DFT results

| compound | functional | remark | dTS(Si-Br), breaking bond [Å] | magnitude of the TS imaginary frequency with the slab atoms held fixed [cm^-1] | net adsorbate charge at the transition state from Bader analysis [e] | zero-point vibrational energy correction to the forward reaction barrier [eV] |
|---|---|---|---|---|---|---|
| the reaction SiBr2Cl* → SiBrCl* + Br* on Mo/Si-terminated tetragonal MoSi2(110) | rev-vdW-DF2 | - | 3.06 | 42 | -0.58 | 0.00 |
| Br elimination from adsorbed SiHBr3 to adsorbed SiHBr2 on Si-terminated ZrSi2(021) (lattice axes c < a < b) | rev-vdW-DF2 | the saddle is mainly another motion than the bond's breaking | 2.29 | 61 | -0.19 | -0.02 |